DFT-r2SCAN predicts that hafnium replacing barium in BaLaSi₂ (space group P2₁/m, monoclinic) (sublattice concentration 1/8) has a unit-cell parameter a of 4.588 Å, a unit cell dimension b of 6.750 Å, a unit-cell parameter c of 7.747 Å, an average distance from the impurity site to the 6 nearest atoms of 3.004 Å and a relative change in mean atomic volume of -2.061 %.